When a freestanding HfO2 membrane with (101) faces and 8 cation layers, derived from the polar oIII polymorph (Pca2_1) (polar axis c, with 1 × (O added as a peroxide) on each face per 36 Å² cell) is calculated with r2SCAN+rVV10 (remark: not checked against measurements; it may have no barrier to the lower form; only metastable), the ratio of mid-film to bulk polar displacement along the bulk polar direction is 46 %, the mid-film cation–anion polar displacement (in-plane magnitude) is 0.148 angstrom and the polar displacement Δz (cation minus anion) in the central layers of the slab, toward the positive surface is 0.054 angstrom.
We ran rev-vdW-DF2 on the band of the Si-H stretch of SiH bonded to two Cl and O (one mode per cell) at the reacting site before the step O-SiHCl2* + H2O → O-SiHCl(OH)* + HCl (earlier: SiHCl3 binds at O-H and loses Cl as HCl) on amorphous SiO2 with 4.1 OH per nm² (1.5 nm² cell) (remark: one small patch, and a learned potential made the glass) and found that its mean bond distance of the stretching bonds is 1.473 angstrom.
We ran rev-vdW-DF2 on gaseous RuC8H7O2, the monomer of Ru2(C5H4Me)2(CO)4 (from the crystal with space group P21/c, 2 formula units per primitive cell) and found that its μ is 4.30 D.
We ran r2SCAN+rVV10 on an N atom (in C2H7AlN; bonded to 2 H and Al; accepting 3 H bonds from N) of the adsorbed product of the step N-AlEt2* + NH3 → N-AlEt(NH2)* + C2H6 (earlier: AlEt3 monomer binds at N-H and loses Et as C2H6) on β-Si3N4(0001) slab terminated by 6.0 NH2 and 6.0 NH per square nanometer of surface (coverage 0.67 per nm²) (remark: the product may have lower forms) and found that its nitrogen–hydrogen bond length is 1.02 angstrom, its nitrogen–aluminum bond length is 1.87 angstrom, its smallest hydrogen–acceptor separation in hydrogen bonds donated to this atom by nitrogen is 1.92 angstrom and its vertical offset Δz from the highest non-H atom of the pre-adsorption surface is 0.8 angstrom.
When Al on Mo's site in Mo2C [Pbcn] is calculated with RPBE on r2SCAN geometries (remark: not checked against measurements), the E_sol(Al), μ_Al = E_bulk(Al), μ_Mo = E_bulk(Mo) is 0.47 eV.
We ran PBE0-D3(BJ)//ωB97X-D3(BJ) on the gas-phase reaction SiCl(CH3)3 + Si(OH)2(OSiH3)2 → Si(CH3)3(OSi(OH)(OSiH3)2) + HCl (second reactant: a molecular model of a geminal silanol; surface modeled: silica) (remark: not checked against measurements) and found that its H(TS) − H(separated reactants) at 298 K on the singlet (S = 0) surface is 97.1 kJ mol⁻¹.
We ran LC-ωPBE-D3(BJ)/SMD//B3LYP-D4 on the aqueous cleavage of the In-O bond of In(OH)2(H2O)-OZn(OH)(H2O)2 (a cluster model of an oxide of In, Ga, Zn or Sn, such as IGZO or ITO) by oxalic acid (3 further explicit waters, etchant at 1 mol/L, a path on which the metal first binds the new group) (remark: this method missed its lab check; the change with temperature is unreliable; the metal has fewer neighbors than in many solids, so may react far more easily than its film; the metal may hold too few waters; ωB97M-V's barriers on metals are below measured ones; forms with a further bridge, which can be much lower, were left out) and found that its per-bond log10 TST rate (rate in s⁻¹) for 1 M etchant at T = 80 °C is 7.3.
When the reaction HfCp(NMe2)3 → Hf(C5H5)(NMe2)2* + NMe2* (HfCp(NMe2)3 = (cyclopentadienyl)tris(dimethylamido)hafnium) at a full inhibitor layer of butanethiol (bound by BuSH → C4H9* + S* + ½ H2; 2.7 per nm²) on clean W(110) (1.48 nm² cell, gas at 10 Pa) is calculated with transition-state theory on r2SCAN+rVV10 (remark: not checked against measurements; an unconfirmed saddle; the inhibitors move aside, over an unknown barrier; the product can fall back, so it assumes a further step that takes 1 s; with estimated vibrations), the log10 of the net rate per site in s⁻¹ at 150 °C, ignoring competing reactions is -25.3, the log10 of the net rate per site in s⁻¹ at 250 °C, ignoring competing reactions is -24.3 and the log10 of the net rate per site in s⁻¹ at 350 °C, ignoring competing reactions is -23.6.
When H_i in a melt-quenched a-InGaZnO4 model, dT/dt = -3 K/ps during the quench (168-atom sample no. 7, Fermi level at the conduction band minimum, against ½H2) is calculated with HISS (remark: a learned potential made the glass; not checked against measurements), the E_f at the most stable site (q = +1) is -0.47 eV, the minimum formation energy across sites in the -1 charge state, excluding non-hydride configurations at -1 is 0.22 eV and the ΔEf of OH adjacent to two trapped electrons at its lowest-energy site (q = -1) is -0.10 eV.
We ran RPBE//rev-vdW-DF2 on dissociation of adsorbed Al(CH3)Cl2 into Al(CH3)Cl* and Cl* on Al-terminated Al3Ti(110) and found that its forward barrier Ea,fwd, referenced to the adsorbed reactant is 0.21 eV and its saddle-point energy with respect to the gaseous reactant is -0.72 eV.
When Lu-doped wurtzite AlN with Lu on 8.33% of cation sites ((0001) film at -3% biaxial strain, one quasi-random Al44Lu4N48 cell, uniform polarization reversal through the layered hexagonal structure) is calculated with r2SCAN+rVV10 (remark: not checked against measurements), the energy barrier to polarisation reversal, ΔEb is 661.7 meV per formula unit, the relative energy of the reversed state (initial state = 0, dopants not redistributed) is 0.3 meV per formula unit and the spontaneous polarization Ps (half the switched charge along c) is 143.6 μC/cm2.
When the reaction SiH2Cl2(g) → SiH2Cl* + Cl* (dissociative adsorption) at the two atoms of one dimer (bare Si and bare Si) on H-precovered Si0.75Ge0.25(001)-(2×1), reaction site excepted, under −1.0% epitaxial strain to match Si (2.36 nm² cell) is calculated with HSE06-D3(BJ)//r2SCAN+rVV10 (remark: not checked against measurements; one random arrangement of the alloy), the adsorption energy before reaction (negative if bound) is -0.52 eV and the product energy referenced to the separated reactants is -2.56 eV.
We ran rev-vdW-DF2//r2SCAN+rVV10 on (1,5-cyclooctadiene)(ethylcyclopentadienyl)iridium adsorbed on hydroxylated α-Al2O3(0001), with 15.3 bridging OH per nm² (coverage 0.73 per nm², intact) (remark: not checked against measurements) and found that its Ead (negative values indicate attraction to the surface) is -0.80 eV.
When the CH2NH2* → CHNH2* + H* step on the Ni-terminated δ-Ni2Si(100) slab (axes b < a < c) is calculated with harmonic transition-state theory on r2SCAN+rVV10//rev-vdW-DF2 (remark: the same calculation in rev-vdW-DF2 missed its lab check on barriers), the log10 kf(200 °C) in s⁻¹ is 6.1, the log10 kf(300 °C) in s⁻¹ is 7.3, the log10 kf(400 °C) in s⁻¹ is 8.2 and the log10(k_rev/s⁻¹) at 300 °C, per site at unit coverages is 9.2.
When YCuP2 [P4/nmm] (r2SCAN structure) is calculated with r2SCAN meta-GGA, the ρ₀λ product along a (constant mean free path approximation) is 13.2 ×10⁻¹⁶ Ω m², the resistivity–mean free path product for transport along c, constant-λ approximation is 305 ×10⁻¹⁶ Ω m² and the ρλ product (constant mean free path, from the direction-averaged conductivity) is 19.4 ×10⁻¹⁶ Ω m².
We ran optB88-vdW//r2SCAN+rVV10 on an inhibitor layer of pyridine (bound by pyridine + H* → C5H6N*) on amorphous WO3 with 4.1 OH per nm² (a model of tungsten's native oxide) (1.46 nm² cell) (remark: r2SCAN+rVV10 missed its lab check on layers' densities and losses; one more molecule would fit; one patch of a glass that a learned potential made; this layer may not form) and found that its saturation coverage θ_sat (filled until no sites remain or further molecules gain over 0.5 eV less than the first) is 1.4 molecules per nm².
When RuO(OH) adsorbed on Ru(10-11) is calculated with rev-vdW-DF2 (remark: this method missed its lab check), the formation energy (reference species: Ru(s), H2O(g), H2(g)) is -0.55 eV.
When an unsupported (100) film with a thickness of 0.69 nm, made of NbAs [I41md, No. 109] (4 atomic layers, with 2.4 H atoms/nm² adsorbed in an ordered layer on the top face, 300 K, current along [001]) is calculated with RPBE on rescaled r2SCAN geometries (remark: not checked against measurements; a slightly lower magnetic state may exist; for the clean film: a slightly lower magnetic state may exist), the fraction of the adsorbate-free film's ballistic conductance along the same lattice direction is 1.03.
When (Ca, Nb) co-doped monoclinic Hf0.5Zr0.5O2 (P21/c) with 6.25% Ca and 12.5% Nb on the cation sites (stress-free, one quasi-random Hf13Zr13Nb4Ca2O64 cell) is calculated with DFT-LDA (remark: not checked against measurements), the ΔE relative to the polar Pca2_1 phase is -58.6 meV per formula unit.
When interstitial H in amorphous In-Ga-Zn oxide (In:Ga:Zn = 1:4:1) (mean over sites) is calculated with HSE06 (relaxed in HSE06) + transition-state theory with r2SCAN prefactors (remark: a learned potential made the glass; not checked against measurements; in r2SCAN it would probably ionise first at some sites), the log10 of the hop rate (s⁻¹) for the lowest-barrier H jump between metal atoms, charge state -1, 100 °C is 1.0, the log10 of the hop rate (s⁻¹) for the lowest-barrier H jump between metal atoms, charge state -1, 250 °C is 4.4 and the log10 of the hop rate (s⁻¹) for the lowest-barrier H jump between metal atoms, charge state -1, 400 °C is 6.3.
We ran HSE06 ΔSCF on r2SCAN+rVV10 geometries on a Si atom (in C8H11O2Si; bonded to 2 O and C, and to Si of the surface) of the adsorbed product of the step Si-H* + SiPh(OMe)3 → Si-SiPh(OMe)2* + MeOH on Si(100)-(2×1) with the dangling bond of every dimer atom saturated by one H (coverage 0.85 per nm²) (remark: its lab check passed, but had no case like this; the product may have lower forms) and found that its Si 2p3/2 core-electron binding energy (CEBE) from the adsorbate-free substrate's vacuum level on a scale anchored to one measured line is 105.62 eV and its binding energy offset of the silicon 2p3/2 photoemission peak from the substrate's own peak is 1.71 eV.
We ran DFT (PBEsol) on (In, Cl) co-doped anatase TiO2 (1 In_Ti + 1 Cl_O in 8 f.u.) (lowest arrangement found, stress-free, space group Cm, the ideal anatase cell's axes a ≤ b) (remark: not checked against measurements; functionals give different forms of the anatase cell; functionals disagree on how polar it is; its symmetry isn't settled; includes local shifts around the defects) and found that its avg. Ti polar shift ∥ a is 0.000 angstrom, its average polar displacement of Ti along b is 0.185 angstrom, its avg. Ti polar shift ∥ c is 0.032 angstrom and its ionic contribution to the polarization based on formal charges is 18.0 μC/cm2.
When SiHCH3 adsorbed on Si/Ti-terminated C54-TiSi2(131) (axes a < b < c) is calculated with optB88-vdW//rev-vdW-DF2 (remark: the same calculation in rev-vdW-DF2 missed its lab check), the ΔEf (vs. CH4(g), SiH4(g), H2(g)) is -1.00 eV.
We ran r2SCAN+rVV10//rev-vdW-DF2 on surface-bound CH3CH(CH3)NCHCH3 on aluminum-terminated θ-CuAl2(001) (remark: the same calculation in rev-vdW-DF2 missed its lab check) and found that its adsorption energy, with more negative values meaning stronger binding is -2.39 eV and its ΔEf (vs. CH4(g), NH3(g), H2(g)) is 2.73 eV.
When cleavage along the (110) plane of InSb [F-43m, No. 216] (cut between atomic planes 2.32 Å apart, with In and Sb outermost on both sides) is calculated with PBEsol on rescaled r2SCAN geometries (remark: not checked against measurements), the relaxed W_sep (1×1 cell, total for the two surfaces) is 0.884 J/m², the unrelaxed cleavage energy (total for both faces) is 1.546 J/m² and the peak cohesive stress in unrelaxed cleavage, approximated by the stress at r2SCAN's peak-stress opening is 9.58 GPa.
We ran RPBE//r2SCAN+rVV10 on the reaction SiH2Cl2(g) → SiHCl2* + H* (dissociative adsorption; SiHCl2 goes to the C atom and H to the Si atom) at the two atoms of one dimer (bare Si and bare C) on unpassivated, adsorbate-free Si(001) surface, 2×1 (2.36 nm² cell) (remark: r2SCAN+rVV10 missed its lab check on barriers) and found that its ΔE‡ (from the adsorbed state) is 0.06 eV, its transition-state energy relative to the separated reactants is 0.37 eV, its ΔE‡_rev is 1.98 eV and its energetic span δE, max(Ej − Ei) with state j after state i is 0.37 eV.
When an O atom (bonded to 2 In and 2 Zn; 2.14 Å from the defect) at interstitial H (charge +1; as a hydroxyl; nearest metals Zn at 2.3 Å, In at 2.4 Å, In at 2.5 Å, Zn at 2.6 Å and In at 3.0 Å) in a-In–Ga–Zn–O with cation ratio In:Ga:Zn = 5:1:6 is calculated with r2SCAN meta-GGA (remark: not checked against measurements; a learned potential made the glass; without the cell's charged background, about 0.2 eV higher per unit of positive charge; with the core hole its sign may differ), the initial-state O 1s binding energy relative to the average for oxygen in the defect-free film is -0.20 eV and the initial-state O 1s core-level shift (CLS) from the same atom's binding energy in the pristine structure is 0.14 eV.
We ran DFT (PBEsol) on random substitution of tungsten by silicon in W2N [I41/amd, No. 141] (12.0 per 100 lattice sites, or 18% of the W sites) (remark: many defects may have changed form on relaxing; not fully relaxed) and found that its DOS at EF is 0.41 states/(eV atom).
We ran rev-vdW-DF2 + harmonic transition-state theory on inward B diffusion at stepped Mo(321) (1.8 B atoms/nm², from its most stable site on the surface to that up to 2.15 Å deep) (remark: not checked against measurements) and found that its common logarithm of the first-order rate constant (s⁻¹) at 200 °C is -10.0, its common logarithm of the first-order rate constant (s⁻¹) at 300 °C is -6.0 and its common logarithm of the first-order rate constant (s⁻¹) at 400 °C is -3.3.
We ran DFT-LDA on perovskite BaTiO3 with 1 Ti vacancy and 2 O vacancies in 8 formula units (lowest arrangement found, stress-free, space group Cm, pseudocubic axes a ≤ b ≤ c, single domain at 0 K and fixed strain) (remark: the same calculation in r2SCAN+rVV10 missed its lab check; the cell is polar, so this may be a frozen ferroelectric's response) and found that its smallest eigenvalue of the static dielectric tensor is 66.6, its middle principal value of the diagonalised static permittivity tensor is 90.2 and its maximum principal static relative permittivity is 123.
We ran r2SCAN+rVV10 on one H2O molecule in hydrogenated amorphous carbon (a-C:H) with 36% H (modelled as C96H54) (at one cell's bottleneck, in a ring of 28 C atoms, centred 1.41 Å from the nearest atom of the undisturbed glass, closest contact H to C 1.91 Å, at the transition state) (remark: the glass is a bond-switching model; for the intact gas, which may also react with the glass) and found that its net molecular charge (Bader) is -0.05 e, its maximum bond length in the molecule is 0.974 angstrom, its greatest distance moved by any atom of the glass is 0.83 angstrom and its strain energy of the glass network is 0.57 eV.
When the second intermediate in the aqueous cleavage of the Si-N bond of Si(NHSiH3)F2-NHSiH3 (a cluster model of silicon nitride) by acid hydrolysis with H3O⁺ (3 further explicit waters, etchant at 1 mol/L, associative path; at this point: adduct) is calculated with B3LYP-D4/C-PCM, the Si(central)–N(leaving) bond length is 1.874 angstrom, the interatomic distance between Si and O in the new bond is 1.685 angstrom and the entering group–reaction centre–leaving group bond angle is 113 deg.